First-principles data

optB88-vdW//rev-vdW-DF2 gives the elementary step CH3CH(CH3)OH* → CH3C(CH3)OH* + H* on C2H5-covered Ru(0001) with 4.9 preadsorbed C2H5 per nm² (in-plane cell area 1.02 nm²) (remark: the same calculation in rev-vdW-DF2 missed its lab check on clean surfaces' barriers; the layer has a lower arrangement that the search missed; the search may have missed a lower arrangement of the layer) an activation energy (E_a) relative to the adsorbed reactant state of 1.38 eV, an E_a,app (from the gas-phase reactant) of 0.68 eV and a transition-state destabilisation relative to the clean surface, both energies referenced to the gas (positive = less stable) of 0.72 eV.
r2SCAN+rVV10//rev-vdW-DF2 predicts that the reaction Rh(EtCp)(chd)* → Rh(cyclo[C(CHCH3)CHCHCHCH])(chd)* + H* on Rh(100) (chd: 1,3-cyclohexadiene) (remark: the same calculation in rev-vdW-DF2 missed its lab check) has an activation energy (E_a) relative to the adsorbed reactant state of 0.23 eV and an E_a,app (from the gas-phase reactant) of -2.10 eV.
rev-vdW-DF2 gives the reaction (CH3)2NNH2* → CH3N(CH2)NH2* + H* on Ir(111) precovered with 1.9 hfac per nm² (1.61 nm² cell, hfac: hexafluoroacetylacetonate) (remark: this method missed its lab check on clean surfaces' barriers) an activation energy (E_a) relative to the adsorbed reactant state of 0.81 eV.
r2SCAN+rVV10//rev-vdW-DF2 predicts that the reaction CH2CH* → CH2C* + H* on Al/Cu-terminated η2-CuAl(001) (axes b < c < a) (remark: the same calculation in rev-vdW-DF2 missed its lab check) has an activation energy (E_a) relative to the adsorbed reactant state of 1.36 eV.
r2SCAN+rVV10//rev-vdW-DF2 gives ZnF2* → ZnF* + F* on Pt(111) (remark: the same calculation in rev-vdW-DF2 missed its lab check) an activation energy (E_a) relative to the adsorbed reactant state of 0.34 eV and an E_a,app (from the gas-phase reactant) of -1.15 eV.
rev-vdW-DF2 predicts that the reaction Al(CH3)2Cl* → Al(CH3)2* + Cl* on Al-terminated θ-CuAl2(001) precovered with 2.2 hfac per nm² (1.83 nm² cell, hfac: hexafluoroacetylacetonate) (remark: this method missed its lab check on clean surfaces' barriers; the layer rearranges into a lower form than its reference; the layer has a lower arrangement that the search missed; the surface itself rearranges; counts from the reactant's rearranged layer; the top may be too high, as its layer is in a higher form than the reactant's; the search may have missed a lower arrangement of the layer) has an activation energy (E_a) relative to the adsorbed reactant state of 0.54 eV.
r2SCAN+rVV10//rev-vdW-DF2 gives the dissociation of adsorbed HI into adsorbed H and I on Mo(110) with 1.7 preadsorbed C6H6 per nm² (in-plane cell area 1.75 nm²) (remark: the same calculation in rev-vdW-DF2 missed its lab check on clean surfaces' barriers) an activation energy (E_a) relative to the adsorbed reactant state of 0.02 eV and an E_TS − E(separately adsorbed products) of 2.77 eV.
RPBE//rev-vdW-DF2 gives the reaction Al(CH3)2Cl* → Al(CH3)Cl* + CH3* on Al/Ni-terminated NiAl(110) precovered with 8.5 CO per nm² (0.94 nm² cell) (remark: the barrier may be too high, as the path starts above the reactants' lowest state; the reactant is unbound in this method, so this means little) an activation energy (E_a) relative to the adsorbed reactant state of 0.97 eV.
rev-vdW-DF2 gives the surface dissociation step Si2H6* + * → SiH3SiH2* + H* on Si/Ti-terminated Ti5Si3(0001) (remark: this method missed its lab check; the program warned about an electronic state; the barrier may be too low, as DFT didn't follow the whole path; it probably has a faster way to split) an activation energy (E_a) relative to the adsorbed reactant state of 0.27 eV and an E_a,app (from the gas-phase reactant) of -2.26 eV.
rev-vdW-DF2 gives the reaction Ru(acac)2(CO)* → Ru(acac)2* + CO* on Al/Ru-terminated RuAl(110) (acac: acetylacetonate) (remark: this method missed its lab check; the barrier may be too low, as DFT didn't follow the whole path) an activation energy (E_a) relative to the adsorbed reactant state of 0.84 eV.
optB88-vdW//rev-vdW-DF2 predicts that the surface reaction ZrHF3* → ZrF3* + H* on aluminum-terminated D023-ZrAl3(110) (remark: the same calculation in rev-vdW-DF2 missed its lab check) has an activation energy (E_a) relative to the adsorbed reactant state of 0.79 eV.
rev-vdW-DF2 gives SiI3* dissociation to SiI2* + I* over the hexagonal MoSi2(10-11) surface with Si termination (remark: this method missed its lab check; the surface itself rearranges; an adsorbate has partly split; further bonds break past the saddle) an activation energy (E_a) relative to the adsorbed reactant state of 0.04 eV.
optB88-vdW//rev-vdW-DF2 gives the reaction TiCpCl3* → TiCpCl2* + Cl* on Si-terminated C54-TiSi2(111) precovered with 17.6 Ti per nm² (in-plane cell area 1.36 nm²) (remark: the same calculation in rev-vdW-DF2 missed its lab check on clean surfaces' barriers; the program warned about an electronic state; an adsorbed state may be short-lived; it may split as it lands) an activation energy (E_a) relative to the adsorbed reactant state of 0.11 eV.
r2SCAN+rVV10//rev-vdW-DF2 predicts that the reaction Hf(N(CH3)2)2Cp(NH)* → Hf(HN(CH3)2)(N(CH3)2)CpN* on Hf/N-terminated HfN(100) (remark: the same calculation in rev-vdW-DF2 missed its lab check; the barrier may be far too high, as the path may not begin at the reactant's lowest pose; further bonds break past the saddle) has an activation energy (E_a) relative to the adsorbed reactant state of 2.56 eV.
RPBE//rev-vdW-DF2 gives the reaction SiIOC(CH3)(CHC(CH3)(O))* → acac* + SiI* on Sc/Si-terminated ScSi(010) (axes c < a < b) (acac: acetylacetonate) (remark: close to its periodic image, so may depend on the cell's size; the path may rise further; the barrier may be far too high, as the path may not begin at the reactant's lowest pose; only an estimate, as no saddle converged; further bonds break past the saddle) an activation energy (E_a) relative to the adsorbed reactant state of 0.91 eV.
RPBE//rev-vdW-DF2 predicts that the SiHF* → SiH* + F* elementary reaction on Si-terminated ZrSi2 ((021) facet, axes c < a < b) (remark: the barrier may be too low, as DFT didn't follow the whole path) has an activation energy (E_a) relative to the adsorbed reactant state of 0.64 eV.
r2SCAN+rVV10//rev-vdW-DF2 gives the reaction Ni(CH2CHCH2)(Cp)* → Ni(cyclo[CCHCHCHCH])(CH2CHCH2)* + H* on Ni-terminated δ-Ni2Si(100) (axes b < a < c) precovered with 7.6 H per nm² (1.05 nm² cell) (remark: the same calculation in rev-vdW-DF2 missed its lab check on clean surfaces' barriers; the layer rearranges into a higher form than its reference, and a lower one may exist; an adsorbate's ring lies on the surface, and has nearly left its metal; DFT didn't follow the whole path) an activation energy (E_a) relative to the adsorbed reactant state of 1.28 eV.
rev-vdW-DF2 predicts that the reaction [CH3][N]1[SiH]2[N]([CH3])[C]12[CH3]* → [CH3][N]1[Si]2[N]([CH3])[C]12[CH3]* + H* on Ni/Si-terminated NiSi(010) (axes b < a < c) (remark: this method missed its lab check; a pose with a barely broken bond is lower; it probably has a faster way to split) has an activation energy (E_a) relative to the adsorbed reactant state of 0.60 eV.
rev-vdW-DF2 predicts that the reaction SiHCl3* → SiCl3* + H* on Si-terminated CoSi2(111) precovered with 0.7 iPr-dad per nm² (1.49 nm² cell, iPr-dad: 1,4-diisopropyl-1,4-diazabutadiene) (remark: this method missed its lab check on clean surfaces' barriers; DFT didn't follow the whole path) has an activation energy (E_a) relative to the adsorbed reactant state of 0.50 eV and an E_a,app (from the gas-phase reactant) of -0.01 eV.
rev-vdW-DF2 predicts that the elementary step TaI5* → TaI4* + I* on the I-precovered (6.5 per nm²) Si-terminated TaSi2(10-12) surface (in-plane cell area 1.53 nm²) (remark: this method missed its lab check on clean surfaces' barriers; the surface itself rearranges; an adsorbed state may be short-lived; it may split as it lands; the search may have missed a lower arrangement of the layer; the barrier may be too low, as DFT didn't follow the whole path) has an activation energy (E_a) relative to the adsorbed reactant state of 1.22 eV.
r2SCAN+rVV10//rev-vdW-DF2 predicts that the reaction TiI* → Ti* + I* on Al-terminated γ-TiAl(110) precovered with 17.5 Al per nm² (in-plane cell area 1.37 nm²) (remark: the same calculation in rev-vdW-DF2 missed its lab check on clean surfaces' barriers; the slab's lower magnetic state isn't used) has an activation energy (E_a) relative to the adsorbed reactant state of 1.10 eV, an E_TS − E(separately adsorbed products) of 0.44 eV and a transition-state destabilisation relative to the clean surface, both energies referenced to the gas (positive = less stable) of 0.14 eV.
RPBE//rev-vdW-DF2 gives CH2CHCH2* → CH2CCH2* + H* on the Si-terminated NiSi2(111) surface with 5.2 CH3/nm² preadsorbed (in-plane cell area 1.15 nm²) an activation energy (E_a) relative to the adsorbed reactant state of 1.55 eV, an E_TS − E(separately adsorbed products) of 1.02 eV and a transition-state destabilisation relative to the clean surface, both energies referenced to the gas (positive = less stable) of 0.74 eV.
RPBE//rev-vdW-DF2 gives fluorine transfer from adsorbed SiClF3 to the Si-terminated HfSi(210) surface (b < c < a setting) to form adsorbed SiClF2 (remark: DFT didn't follow the whole path; the reactant is unbound in this method, so this means little) an activation energy (E_a) relative to the adsorbed reactant state of 0.43 eV.
r2SCAN+rVV10//rev-vdW-DF2 predicts that the reaction CH2CH* → CH2C* + H* on Al-terminated Ni2Al3(10-11) (remark: the same calculation in rev-vdW-DF2 missed its lab check) has an activation energy (E_a) relative to the adsorbed reactant state of 0.79 eV.
rev-vdW-DF2 gives the reaction SiHCl3* → SiCl3* + H* on Si-terminated PtSi(011) (axes b < a < c) precovered with 15.8 Si per nm² (1.58 nm² cell) (remark: this method missed its lab check on clean surfaces' barriers; the saddle has no imaginary mode on a rigid slab; the search may have missed a lower arrangement of the layer) an activation energy (E_a) relative to the adsorbed reactant state of 0.66 eV and an E_a,app (from the gas-phase reactant) of 0.23 eV.
optB88-vdW//rev-vdW-DF2 predicts that the reaction Ta(CH3O)5(NH3)* → Ta(CH3O)5* + NH3* on N-terminated ε-TaN(10-11) (remark: the same calculation in rev-vdW-DF2 missed its lab check) has an activation energy (E_a) relative to the adsorbed reactant state of 0.19 eV.
optB88-vdW//rev-vdW-DF2 predicts that the SiH2I2* → SiH2I* + I* step on a RhSi(011) surface (MnP type, b < a < c) terminated by Si and precovered with 12.6 Si atoms per nm² (in-plane cell area 1.58 nm²) (remark: the same calculation in rev-vdW-DF2 missed its lab check on clean surfaces' barriers; the search may have missed a lower arrangement of the layer) has an activation energy (E_a) relative to the adsorbed reactant state of 0.30 eV, an E_TS − E(separately adsorbed products) of 1.27 eV and an E_a,app (from the gas-phase reactant) of -0.45 eV.
rev-vdW-DF2 gives the reaction SiFCH3* → SiCH3* + F* on Si-terminated Mo5Si3(110) (remark: this method missed its lab check) an activation energy (E_a) relative to the adsorbed reactant state of 0.76 eV.
r2SCAN+rVV10//rev-vdW-DF2 predicts that the reaction CoH(PF3)4* → Co(PF3)4* + H* on Co/Si-terminated CoSi(100) precovered with 5.1 P per nm² (1.56 nm² cell) (remark: the same calculation in rev-vdW-DF2 missed its lab check on clean surfaces' barriers; the slab's lower magnetic state isn't used) has an activation energy (E_a) relative to the adsorbed reactant state of 1.08 eV and an E_a,app (from the gas-phase reactant) of 0.47 eV.
r2SCAN+rVV10//rev-vdW-DF2 gives the reaction CH4* → CH3* + H* on Si-terminated Mo3Si(110) precovered with 7.4 CH3 per nm² (1.35 nm² cell) (remark: the same calculation in rev-vdW-DF2 missed its lab check on clean surfaces' barriers; the layer has a lower arrangement that the search missed; the barrier may be too high, as the path starts above the reactants' lowest state; the layer rearranges into a higher form than its reference, and a lower one may exist) an activation energy (E_a) relative to the adsorbed reactant state of 1.22 eV, an E_a,app (from the gas-phase reactant) of 1.09 eV and a transition-state destabilisation relative to the clean surface, both energies referenced to the gas (positive = less stable) of 0.14 eV.